Calculated properties

With r²SCAN+rVV10, we obtain for Mo$_6$BaTe$_3$S$_3$ (P$\bar{6}$) a colour CIELAB (L*) of 71, a colour CIELAB (a*) of -2, a colour CIELAB (b*) of -1 and a colour CIELAB (C*) of 2.

Calculations on WFe4Pd (F-43m) with r²SCAN yield a colour CIELAB (L*) of 80, a colour CIELAB (a*) of 0.00, a colour CIELAB (b*) of 3 and a colour CIELAB (C*) of 3.

With r²SCAN, we obtain for AlAuMn (P6$_3$/mmc) a colour CIELAB (L*) of 78, a colour CIELAB (a*) of 1, a colour CIELAB (b*) of -2 and a colour CIELAB (C*) of 3.

Calculations on Al$_2$FeMn (I4/mmm) with r²SCAN yield a colour CIELAB (L*) of 78, a colour CIELAB (a*) of 0.00, a colour CIELAB (b*) of 3 and a colour CIELAB (C*) of 3.

Calculations on Al$_9$Pt$_2$La$_3$ (Immm) with r²SCAN yield a colour CIELAB (L*) of 80, a colour CIELAB (a*) of 1, a colour CIELAB (b*) of 3 and a colour CIELAB (C*) of 3.

Calculations on ScAlGe2 (P4/mmm) with r²SCAN yield a colour CIELAB (L*) of 86, a colour CIELAB (a*) of 1, a colour CIELAB (b*) of 3 and a colour CIELAB (C*) of 3.

Calculations on Ga$_2$Ag$_4$Sc$_3$ (C2/m) with r²SCAN yield a colour CIELAB (L*) of 77, a colour CIELAB (a*) of 1, a colour CIELAB (b*) of 7 and a colour CIELAB (C*) of 7.

With r²SCAN, we obtain for AlGa$_3$Pd$_2$Sc$_2$ (Cm) a colour CIELAB (L*) of 78, a colour CIELAB (a*) of 0.00, a colour CIELAB (b*) of 3 and a colour CIELAB (C*) of 3.

Calculations on SnGa$_4$In$_3$ (Pmmn) with r²SCAN yield a colour CIELAB (L*) of 94, a colour CIELAB (a*) of 0.00, a colour CIELAB (b*) of 0.00 and a colour CIELAB (C*) of 1.

Calculations on Ba2Ni2Ir (R-3m) with r²SCAN+rVV10 yield a colour CIELAB (L*) of 74, a colour CIELAB (a*) of 3, a colour CIELAB (b*) of -3 and a colour CIELAB (C*) of 4.

With r²SCAN, we obtain for SnIn$_4$HgS$_8$ (R3m) a colour CIELAB (L*) of 58, a colour CIELAB (a*) of 0.00, a colour CIELAB (b*) of -5 and a colour CIELAB (C*) of 5.

With r²SCAN, we obtain for CrLaGe$_3$ (P6$_3$/mmc) a colour CIELAB (L*) of 79, a colour CIELAB (a*) of -2, a colour CIELAB (b*) of 2 and a colour CIELAB (C*) of 3.

Calculations on CoLaSiN (P4/nmm) with r²SCAN yield a colour CIELAB (L*) of 65, a colour CIELAB (a*) of 1, a colour CIELAB (b*) of -2 and a colour CIELAB (C*) of 2.

With r²SCAN, we obtain for Pt$_2$MgSrGe$_2$ (P$\bar{3}$m1) a colour CIELAB (L*) of 79, a colour CIELAB (a*) of 3, a colour CIELAB (b*) of 19 and a colour CIELAB (C*) of 19.

Calculations on Cu$_2$NbZrSi$_4$ (P4mm) with r²SCAN yield a colour CIELAB (L*) of 78, a colour CIELAB (a*) of 4, a colour CIELAB (b*) of 2 and a colour CIELAB (C*) of 4.

With r²SCAN, we obtain for YScTeS (R3m) a colour CIELAB (L*) of 68, a colour CIELAB (a*) of 7, a colour CIELAB (b*) of 11 and a colour CIELAB (C*) of 13.

Calculations on ZnAuSc$_2$ (P4/mmm) with r²SCAN yield a colour CIELAB (L*) of 71, a colour CIELAB (a*) of 5, a colour CIELAB (b*) of 3 and a colour CIELAB (C*) of 5.

With r²SCAN, we obtain for AlZn$_2$PtY$_4$ (R$\bar{3}$m) a colour CIELAB (L*) of 75, a colour CIELAB (a*) of 1, a colour CIELAB (b*) of -1 and a colour CIELAB (C*) of 2.

Calculations on Zn$_3$Ca$_4$Si (Pmm2) with r²SCAN yield a colour CIELAB (L*) of 79, a colour CIELAB (a*) of 3, a colour CIELAB (b*) of 10 and a colour CIELAB (C*) of 10.

With r²SCAN, we obtain for Rh$_2$Zr$_2$Ge (C2/c) a colour CIELAB (L*) of 78, a colour CIELAB (a*) of 3, a colour CIELAB (b*) of 3 and a colour CIELAB (C*) of 4.

With r²SCAN, we obtain for Ni$_6$FeTi (P4/mmm) a colour CIELAB (L*) of 86, a colour CIELAB (a*) of -1, a colour CIELAB (b*) of 2 and a colour CIELAB (C*) of 2.

With r²SCAN, we obtain for CuNi$_3$Sr$_2$Ge$_2$ (P3m1) a colour CIELAB (L*) of 73, a colour CIELAB (a*) of 3, a colour CIELAB (b*) of 3 and a colour CIELAB (C*) of 4.

With r²SCAN, we obtain for Nb2WMn (P4/mmm) a colour CIELAB (L*) of 81, a colour CIELAB (a*) of 1, a colour CIELAB (b*) of 2 and a colour CIELAB (C*) of 3.

Calculations on ordered Zr$_{0.5}$Ti$_{0.5}$Ni (Amm2) with r²SCAN yield a colour CIELAB (L*) of 78, a colour CIELAB (a*) of 0.00, a colour CIELAB (b*) of 1 and a colour CIELAB (C*) of 1.